Computed values

formula  symmetry  system  theory  calculated band gap [eV]
rhombohedral AgCN  R3m, no. 160  -  GLLB-SC  5.95
triclinic Sb₄Ta₂O₁₁  P1̄, no. 2  ε_biax = +1.5% in the (001) plane  SCAN  3.04